Q: What does r2SCAN give for SrNiAl4Si2 (P4/mmm)?
A: The ωp is 3.50 eV, the vF,rms is 6.52 ×10⁵ m/s, the product of electrical resistivity ρ and carrier mean free path λ is 28.1 ×10⁻¹⁶ Ω m², the minimum plasma frequency is 3.09 eV, the maximum plasma frequency is 3.69 eV and the ρ × λ (best axis) is 26.6 ×10⁻¹⁶ Ω m².

Task: estimate the r2SCAN shifted to the HSE06 gap result for ordered MgSe0.2S0.8 (I4/mmm).
Answer: long-wavelength refractive index 2.27, ε∞ 5.13, optical constant n at 589 nm 2.34, birefringence Δn at long wavelengths 0.002, birefringence (λ = 589 nm) 0.002 and Abbe number (νd) 23